Compound  Space group  measured  Functional  Result
CsRbTe2  P-6m2  -  hybrid DFT (HSE06)  calculated direct band gap 1.81 eV
orthorhombic Na2LiAuO2  Fmmm  -  DFT (r2SCAN)  calculated Eg 2.18 eV
SrCaAg2P2  P-3m1  -  hybrid DFT (HSE06)  volume 22.2 Å³/atom
hexagonal NaCaAlF6  P-6c2  -  DFT (r2SCAN)  D_calc 2.94 g/cm³; E_coh 5.12 eV per atom
rhombohedral AcFeO3  R-3c  -  r2SCAN+U  net magnetic moment μ 0.00 μB/atom
LiAlAsCl7  P63mc  -  r2SCAN+D4  volume 29.1 Å³/atom
BeZrN2  P3m1  -  DFT (PBE)  D_calc 4.97 g/cm³; formation energy ΔEcp relative to the most competing phases 175 meV/atom; E_coh 6.28 eV per atom
MnCN2  R-3m  -  DFT (r2SCAN)  bulk modulus B 103 GPa
monoclinic KLiSi2O5  Cm  -  hybrid DFT (HSE06)  calculated Eg 5.92 eV
AgI  P3121  AgI (phase not stated): formation enthalpy = -61.84 kJ/mol, or -0.3205 eV/atom (298 K)  r2SCAN+rVV10  ΔHf -0.24 eV per atom
triclinic Mg2Hf5O12  P1  -  DFT (r2SCAN)  net magnetic moment μ 0.00 μB/atom
monoclinic Co2Mn3F10  C2  -  r2SCAN+U  largest local moment 4.27 μB; magnetization 0.06 T; E(lowest non-FM order) − E(FM) -23 meV per magnetic atom
Ba2OI2  Ibam  -  DFT (r2SCAN)  ΔHf -2.49 eV per atom
monoclinic Cr2SeCl8  C2/m  -  r2SCAN+rVV10  volume 24.0 Å³/atom
tetragonal CaRu4B4  P4_2/n  -  DFT (r2SCAN)  ΔHf -0.41 eV per atom
tetragonal CsPtUNSe  P4/nmm  -  DFT (PBE)  largest local moment 1.21 μB; magnetization 0.14 T; abs((N_↑ − N_↓)/(N_↑ + N_↓)) at EF 74 %; E(lowest non-FM order) − E(FM) 0.0 meV per magnetic atom